{"compound": "a-Al3O3N", "system": "one H2O molecule, at one cell's lowest site, centred 1.88 Å from the nearest atom of the undisturbed glass, closest contact H to O 1.77 Å", "method": "r2SCAN on r2SCAN+rVV10 geometries", "remark": "not checked against measurements; a learned potential made the glass; bonds of the glass change; for the intact gas, which may also react with the glass", "solution energy (from the free gas, negative if bound) [eV]": 0.08}
{"compound": "TiSi2", "space_group": "Fddd", "system": "S trapped at a vacancy of Si, S next to 5 Ti and 7 Si, including the vacancy's formation, S taken from S2 gas, removed Si referred to the pure element", "method": "r2SCAN+rVV10 on rescaled r2SCAN geometries", "remark": "not checked against measurements", "solution energy (without zero-point energy) [eV]": -1.02, "solution energy (with zero-point energy from r2SCAN) [eV]": -0.99}
{"compound": "amorphous SiOCN containing 11 atomic percent hydrogen (modeled as Si40O40N18C10H14)", "system": "one Xe atom, at one cell's lowest site, centred 2.82 Å from the nearest atom of the undisturbed glass, closest contact Xe to H 2.84 Å", "method": "rev-vdW-DF2 on r2SCAN+rVV10 geometries", "remark": "not checked against measurements; the glass is a bond-switching model", "solution energy (from the free gas, negative if bound) [eV]": -0.14}
{"compound": "Rh atom inserted into amorphous Ta2N", "system": "relaxed from the largest voids, mean over sites", "method": "PBEsol on r2SCAN geometries", "remark": "not checked against measurements; a learned potential made the glass", "solution energy (against bulk Rh) [eV]": -0.81}